Simulation summary

Task: estimate the PBEsol on r²SCAN+rVV10 geometries result for anatase-type TiO₂ with Ce occupying 1 of the Ti sites in 16 formula units (stress-free, space group C2, the ideal anatase cell's axes a ≤ b) (remark: not checked against measurements).
Answer: mean Born effective charge of Ti along a 6.47 e, mean Born effective charge of Ti along b 6.47 e, mean Born effective charge of Ti along c 5.64 e, mean Born effective charge of Ce along a 5.94 e, mean Born effective charge of Ce along b 5.94 e and mean Born effective charge of Ce along c 6.05 e

Task: estimate the rev-vdW-DF2 result for the reaction C2H2* → 2 CH* on Ir(111) precovered with 16.5 Si per nm² (1.03 nm² cell) (remark: this method missed its lab check on clean surfaces' barriers; the layer has a lower arrangement that the search missed; the surface itself rearranges; the layer is metastable).
Answer: energy of the transition state relative to the gas-phase reactant -1.46 eV